CaBiBr2 [R-3m, no. 166] was studied in r²SCAN+rVV10, where its density equals 4.91 g/cm³, its energy above competing phases equals 31 meV/atom and its cohesive energy equals 3.61 eV/atom.
Within DFT (r2SCAN), PrPaB4C4 [P4/m] is found to have a density of 7.13 g/cm³, an energy above competing phases of 71 meV/atom and a states at Fermi level of 0.24 per eV per atom.
AuBiAs6P8 [Pnma, no. 62] was studied in DFT (r2SCAN), where its volume equals 24.6 Å³/atom.
Within r²SCAN+rVV10, KBaBi2O6 [I-42m, no. 121] is found to have a width of the clear window above the lowest plasmon of 0.40 eV, a width of the hyperbolic range of photon energy of 0.00 eV, a chroma C* of 9, a lightness L* of 38, a redness a* of -7 and a yellowness b* of -6.